Simulation summary

* hexagonal La2O3 [P-3m1], Si on La's site, charge 0, spin 1/2, about Cs symmetry, nucleus: La with 7 O at 2.33 to 2.84 Å, 3.8 Å from the atom with the most spin: HSE (remark: hardly checked against measurements for such a metal; this charge is never the stable one; probably depends on the cell's size; the orbital term is left out, and may be large; the isotropic part lacks core polarization) smallest-magnitude principal value of the HFC tensor A(¹³⁹La) 53.5 MHz, ¹³⁹La A-tensor principal component (intermediate in magnitude) 59.3 MHz, ¹³⁹La A-tensor principal component (largest in magnitude) 70.7 MHz